Computed values

VMo (Pm-3m), 1 + 1 superlattice | r²SCAN | mass density 8.546 g/cm3 | mean nearest-neighbour (NN) spacing 2.647 Å | unit-cell parameter a 3.056 Å | average distance from Mo to its 8 nearest neighbors 2.647 Å | average distance from V to its 8 nearest neighbors 2.647 Å
CuGaSeTe (I212121) | HSE06 | mass density 5.673 g/cm3 | mean nearest-neighbour (NN) spacing 2.494 Å | unit-cell parameter a 5.845 Å | b-axis lattice constant 5.894 Å | c-axis lattice parameter 11.55 Å | average distance from Ga to its 4 nearest neighbors 2.536 Å
PbRuF6 (R-3) | GGA-PBEsol | mass density 5.314 g/cm3 | mean nearest-neighbour (NN) spacing 1.988 Å | unit-cell parameter a 5.483 Å | c-axis lattice parameter 15.21 Å | average distance from the Ru site to its 6 nearest neighbors 1.922 Å
Hf2InS (R3m) | r²SCAN | mass density 10.51 g/cm3 | mean nearest-neighbour (NN) spacing 2.659 Å | unit-cell parameter a 3.422 Å | c-axis lattice parameter 23.55 Å | average distance from the Hf site to its 3 nearest neighbors 2.525 Å
BeAg2Br4 (I-42m) | r²SCAN | mass density 4.376 g/cm3 | mean nearest-neighbour (NN) spacing 2.340 Å | unit-cell parameter a 6.204 Å | c-axis lattice parameter 10.73 Å | mean nearest-neighbor distance d_NN(Br) 2.197 Å
LiK2BiF6 (R-3) | GGA-PBEsol | mass density 4.358 g/cm3 | mean nearest-neighbour (NN) spacing 2.217 Å | unit-cell parameter a 6.088 Å | c-axis lattice parameter 14.54 Å | average distance from the F site to its 2 nearest neighbors 2.168 Å
Pd2AlSn3 (Pn-3m) | r²SCAN | mass density 7.779 g/cm3 | mean nearest-neighbour (NN) spacing 2.744 Å | unit-cell parameter a 6.337 Å | average distance from Al to its 4 nearest neighbors 2.744 Å | average distance from Sn to its 4 nearest neighbors 2.744 Å
InScGaY2N5 (Cm) | r²SCAN | mass density 5.141 g/cm3 | mean nearest-neighbour (NN) spacing 2.099 Å | unit-cell parameter a 18.43 Å | b-axis lattice constant 3.531 Å | c-axis lattice parameter 4.913 Å | cell angle beta (conventional cell) 105.3 °
Ga2TaNbO8 (Cm) | r²SCAN | mass density 6.024 g/cm3 | mean nearest-neighbour (NN) spacing 1.885 Å | unit-cell parameter a 12.49 Å | b-axis lattice constant 3.798 Å | c-axis lattice parameter 6.610 Å | cell angle beta (conventional cell) 107.9 °
Bi2S2BrI (Pmm2) | HSE06+D3 | mass density 5.617 g/cm3 | mean nearest-neighbour (NN) spacing 2.859 Å | unit-cell parameter a 4.170 Å | b-axis lattice constant 5.509 Å | c-axis lattice parameter 8.864 Å | average distance from the Bi site to its 6 nearest neighbors 2.860 Å
Hf2VS3Se3 (P3m1) | rVV10 | mass density 6.058 g/cm3 | mean nearest-neighbour (NN) spacing 2.577 Å | unit-cell parameter a 3.638 Å | c-axis lattice parameter 17.72 Å | average distance from the V site to its 6 nearest neighbors 2.465 Å
Nb2Co3Al (Cmmm) | r²SCAN | mass density 8.208 g/cm3 | mean nearest-neighbour (NN) spacing 2.478 Å | unit-cell parameter a 4.250 Å | b-axis lattice constant 13.30 Å | c-axis lattice parameter 2.789 Å | average distance from the Nb site to its 8 nearest neighbors 2.640 Å
Cd6Te3S2Se (Cm) | HSE06 | mass density 5.410 g/cm3 | mean nearest-neighbour (NN) spacing 2.642 Å | unit-cell parameter a 7.673 Å | b-axis lattice constant 13.27 Å | c-axis lattice parameter 7.239 Å | cell angle beta (conventional cell) 90.01 °
HfNbW2C4 (Cmmm) | r²SCAN | mass density 12.96 g/cm3 | mean nearest-neighbour (NN) spacing 2.213 Å | unit-cell parameter a 6.304 Å | b-axis lattice constant 8.880 Å | c-axis lattice parameter 3.146 Å | average distance from the W site to its 6 nearest neighbors 2.224 Å
Mg2LaNbO6 (I4/m) | HSE06 | mass density 4.560 g/cm3 | mean nearest-neighbour (NN) spacing 2.070 Å | unit-cell parameter a 5.790 Å | c-axis lattice parameter 8.177 Å | average distance from the Mg site to its 8 nearest neighbors 2.649 Å
Bi3Sb2S (P-3m1) | r²SCAN | mass density 8.388 g/cm3 | mean nearest-neighbour (NN) spacing 3.078 Å | unit-cell parameter a 4.476 Å | c-axis lattice parameter 10.29 Å | average distance from the S site to its 6 nearest neighbors 3.024 Å
Sc2NiZn (Amm2) | r²SCAN | mass density 5.025 g/cm3 | mean nearest-neighbour (NN) spacing 2.650 Å | unit-cell parameter a 4.248 Å | b-axis lattice constant 3.298 Å | c-axis lattice parameter 10.09 Å | average distance from the Sc site to its 7 nearest neighbors 2.779 Å
CaSe2 (Cmcm) | r²SCAN | mass density 4.111 g/cm3 | unit-cell parameter a 5.344 Å | b-axis lattice constant 11.04 Å | c-axis lattice parameter 5.422 Å
SrZnAl2O5 (C2) | r²SCAN | mass density 4.362 g/cm3 | mean nearest-neighbour (NN) spacing 1.853 Å | unit-cell parameter a 7.085 Å | b-axis lattice constant 10.05 Å | c-axis lattice parameter 3.137 Å | cell angle beta (conventional cell) 102.1 °
Bi2OSe2 (Cmc21) | r²SCAN | mass density 7.826 g/cm3 | mean nearest-neighbour (NN) spacing 2.479 Å | unit-cell parameter a 4.017 Å | b-axis lattice constant 15.82 Å | c-axis lattice parameter 7.905 Å | mean distance between the Se site and its first-shell neighbors 3.145 Å
CoNi3Pd2 (P3m1) | r²SCAN | mass density 10.11 g/cm3 | mean nearest-neighbour (NN) spacing 2.500 Å | unit-cell parameter a 2.602 Å | c-axis lattice parameter 12.55 Å | average distance from the Pd site to its 12 nearest neighbors 2.667 Å
HgSnSeTe (P3m1) | GGA-PBEsol | mass density 6.683 g/cm3 | mean nearest-neighbour (NN) spacing 2.860 Å | unit-cell parameter a 4.974 Å | c-axis lattice parameter 18.30 Å | average distance from the Sn site to its 4 nearest neighbors 2.891 Å
Cu2Ni (Cmcm) | r²SCAN | mass density 9.301 g/cm3 | mean nearest-neighbour (NN) spacing 2.468 Å | unit-cell parameter a 7.485 Å | b-axis lattice constant 4.322 Å | c-axis lattice parameter 4.101 Å | average distance from the Ni site to its 12 nearest neighbors 2.496 Å
Cu3In (I4/mmm) | r²SCAN | mass density 9.176 g/cm3 | mean nearest-neighbour (NN) spacing 2.670 Å | unit-cell parameter a 3.884 Å | c-axis lattice parameter 7.328 Å | average distance from the In site to its 12 nearest neighbors 2.695 Å
Ba2AuO4 (I4/mmm) | r²SCAN | mass density 7.761 g/cm3 | mean nearest-neighbour (NN) spacing 2.221 Å | unit-cell parameter a 4.195 Å | c-axis lattice parameter 13.02 Å | average distance from the Au site to its 6 nearest neighbors 2.079 Å
MgZrSb (P4/nmm) | r²SCAN | mass density 5.644 g/cm3 | mean nearest-neighbour (NN) spacing 2.935 Å | unit-cell parameter a 4.339 Å | c-axis lattice parameter 7.417 Å | average distance from the Zr site to its 12 nearest neighbors 3.116 Å
rock-salt GaN (Fm-3m) | r²SCAN | mass density 7.417 g/cm3 | mean nearest-neighbour (NN) spacing 2.108 Å | unit-cell parameter a 4.217 Å | shortest interatomic distance involving Ga 2.108 Å [measured: GaN (wurtzite, P63mc): density = 6.1 g/cm³ (300 K)]
Mn2CuMoO6 (R3) | GGA-PBEsol | mass density 5.988 g/cm3 | mean nearest-neighbour (NN) spacing 1.930 Å | unit-cell parameter a 4.985 Å | c-axis lattice parameter 14.12 Å | average distance from the Cu site to its 6 nearest neighbors 2.155 Å
BaCaPdCd (R3m) | r²SCAN | mass density 5.100 g/cm3 | mean nearest-neighbour (NN) spacing 3.023 Å | unit-cell parameter a 5.089 Å | c-axis lattice parameter 17.26 Å | average distance from the Ca site to its 6 nearest neighbors 3.029 Å
FeRu3Si4 (Im-3m) | r²SCAN | mass density 8.188 g/cm3 | mean nearest-neighbour (NN) spacing 2.495 Å | unit-cell parameter a 5.761 Å | average distance from Fe to its 8 nearest neighbors 2.495 Å | average distance from Ru to its 8 nearest neighbors 2.495 Å
Zn8SO7 (P3m1) | r²SCAN | mass density 5.491 g/cm3 | mean nearest-neighbour (NN) spacing 1.992 Å | unit-cell parameter a 6.607 Å | c-axis lattice parameter 5.337 Å | average distance from O to its 4 nearest neighbors 1.989 Å | average distance from S to its 4 nearest neighbors 2.246 Å
Na2Ga2Se3Te (C2) | HSE06 | mass density 4.011 g/cm3 | mean nearest-neighbour (NN) spacing 2.556 Å | unit-cell parameter a 11.91 Å | b-axis lattice constant 6.653 Å | c-axis lattice parameter 6.801 Å | cell angle beta (conventional cell) 122.3 °